* RaPb2S3 (space group Immm): r²SCAN+rVV10 shifted to the HSE06 gap n∞ 2.92, optical dielectric constant 8.54, index of refraction n for 589 nm light 3.42, birefringence Δn at long wavelengths 0.153, optical birefringence at 589 nm 0.497, photon energy hν at the 1 per micron onset of direct absorption 2.28 eV
* Ba3SnCl8 (space group I4/mmm): r²SCAN+rVV10 shifted to the HSE06 gap n∞ 1.84, optical dielectric constant 3.37, index of refraction n for 589 nm light 1.88, birefringence Δn at long wavelengths 0.000, optical birefringence at 589 nm 0.001, Abbe value 27